1. Sc2 Te1 (100) (space group C2/m, monoclinic), slab thickness = 22.5 Å: HSE06 calculated energy gap 0.0 eV
2. K1 Te2 Tl1 (space group I4/mcm, tetragonal): PET-OMat-S (machine-learned potential) C44 0.57 GPa, VRH Poisson's ratio 0.402, polycrystalline P-wave velocity 1.861 km s⁻¹, v_t (polycrystal) 0.754 km s⁻¹, Debye temperature Θ_D from the average sound velocity 76.19 K
3. InSb (space group P3m1), Se substituting for In, 1 in 18: GGA-PBEsol (remark: doubtful: the moment doesn't fit the electron count, so bands are partly filled on this k-mesh) total magnetic moment per cell 0.746 μB, largest on-site spin moment 0.125 μB
4. Br1 Cl1 O8 Sb4 Y2 (space group I4/mmm, tetragonal): DD-RSH-CAM calculated energy gap 1.9 eV
5. ScZn2Ge (space group P4/mmm), neutral Ge vacancy, 32-atom cell: MS-PBEl electronic DOS in a window of about ±0.4 eV centered on the Fermi energy 0.380 states/eV per atom
6. Ca1 O5 Te1 Zn1 (space group C2/c, monoclinic), neutral Zn monovacancy, 32-atom simulation cell: r²SCAN total magnetic moment per cell 2 μB, largest on-site spin moment 0.348 μB
7. Al1 S1 Zr3 (space group Cmcm, orthorhombic): r²SCAN lattice parameter a 3.524 angstrom, b 12.15 angstrom, lattice parameter c 9.426 angstrom
8. 3C-SiC (space group F-43m): HSE12s calculated maximum bandgap in the neighbourhood of the Fermi energy 2.254 eV, calculated E_LUMO − E_HOMO 2.254 eV [lab value: band gap 2.3 eV (β, sphalerite, 298 K)]